Computed values

Task: estimate the HSE06 result for oxygen vacancy near the a-Al<sub>2</sub>O<sub>3</sub>/a-SiO<sub>2</sub> interface (a-Al<sub>2</sub>O<sub>3</sub> side, 5.2 Å from interface 1, site with 4 Al nearest neighbors) (remark: one site in one model; a metastable level; includes a wider rearrangement of the stack; not converged with the cell's size; this method missed its lab check).
Answer: ε(+1/0) − E<sub>VBM</sub>, a-Al<sub>2</sub>O<sub>3</sub> 3.84 eV, thermodynamic transition level (+1/0), energy below the conduction band minimum of amorphous Al<sub>2</sub>O<sub>3</sub> 1.59 eV, ε(+1/0) − E<sub>VBM</sub>, a-SiO<sub>2</sub> 4.36 eV and thermodynamic transition level (+1/0), energy below the conduction band minimum of amorphous SiO<sub>2</sub> 3.11 eV